First-principles data

PBE+D3(BJ) predicts that S (P3121) (+2.4% (11-20) biaxial strain, out-of-plane dimension fixed) has a mean NN distance of 2.088 Å, a minimum distance from S to its nearest neighbors of 2.088 Å and a maximum first-shell S–neighbour separation r_max of 2.088 Å.
PBEsol gives FPSrZn (P4/nmm) (remark: without LO-TO splitting) a maximum zone-center phonon frequency (no LO-TO splitting) of 334 cm^-1.
GFN1-xTB (tight binding) gives GeSi12Sn (R3m) ((0001) biaxial strain, ε = +1.5%) a strain energy per atom of 4.909 meV atom⁻¹ and an average in-plane normal stress (+ tensile, − compressive) of 2.287 GPa.
PBE predicts that CaCu2O2 (I41/amd) ((001) biaxial strain, ε = -2%) (remark: doubtful) has an average in-plane normal stress (+ tensile, − compressive) of -1.829 GPa.